Calculated properties

r2SCAN meta-GGA run on SnZn2Au8 in C2/m finished: reflectance at 450 nm = 67 %, reflectance at 550 nm = 72 %, reflectance at 633 nm = 75 %, reflectance at 650 nm = 76 %
r2SCAN meta-GGA run on Zn6Mg5 in Cmmm finished: reflectance at 450 nm = 83 %, reflectance at 550 nm = 81 %, reflectance at 633 nm = 77 %, reflectance at 650 nm = 77 %
r2SCAN meta-GGA run on ZnCoLa4 in F-43m finished: reflectance at 450 nm = 63 %, reflectance at 550 nm = 67 %, reflectance at 633 nm = 66 %, reflectance at 650 nm = 67 %
r2SCAN meta-GGA run on Co8Ca3B6 in Fmmm finished: reflectance at 450 nm = 43 %, reflectance at 550 nm = 47 %, reflectance at 633 nm = 51 %, reflectance at 650 nm = 50 %
r2SCAN meta-GGA run on Au2Sr2Ba in P21/m finished: reflectance at 450 nm = 41 %, reflectance at 550 nm = 59 %, reflectance at 633 nm = 62 %, reflectance at 650 nm = 64 %
r2SCAN meta-GGA run on In5PtPdCa in Imm2 finished: reflectance at 450 nm = 60 %, reflectance at 550 nm = 65 %, reflectance at 633 nm = 68 %, reflectance at 650 nm = 68 %
r2SCAN meta-GGA run on PtTe in Cmcm finished: reflectance at 450 nm = 52 %, reflectance at 550 nm = 52 %, reflectance at 633 nm = 58 %, reflectance at 650 nm = 59 %
r2SCAN meta-GGA run on Ru4Nb3Zr in Pmmm finished: reflectance at 450 nm = 59 %, reflectance at 550 nm = 55 %, reflectance at 633 nm = 51 %, reflectance at 650 nm = 51 %
r2SCAN meta-GGA run on Al4InAu3Y2 in P-4m2 finished: reflectance at 450 nm = 48 %, reflectance at 550 nm = 49 %, reflectance at 633 nm = 47 %, reflectance at 650 nm = 47 %
r2SCAN meta-GGA run on Cu2Pt3Ti in Cmmm finished: reflectance at 450 nm = 61 %, reflectance at 550 nm = 62 %, reflectance at 633 nm = 56 %, reflectance at 650 nm = 57 %
r2SCAN meta-GGA run on SnInNi3Se2 in R-3m finished: reflectance at 450 nm = 46 %, reflectance at 550 nm = 46 %, reflectance at 633 nm = 49 %, reflectance at 650 nm = 50 %
r2SCAN meta-GGA run on CoMoTa2 in Fm-3m finished: reflectance at 450 nm = 58 %, reflectance at 550 nm = 58 %, reflectance at 633 nm = 58 %, reflectance at 650 nm = 57 %